Simulation summary

| crystal | symmetry | system | method | remark | highest optical phonon frequency at Γ [1/cm] |
|---|---|---|---|---|---|
| trigonal Ni₂In₃ | #164 | -0.8% [112̄0] uniaxial strain | MACE-MPA-0 (machine-learned potential) | without LO-TO splitting | 190 |
| orthorhombic GaAlB₂P₄ | #38 | - | PET-OMAD-S (machine-learned potential) | without LO-TO splitting | 659 |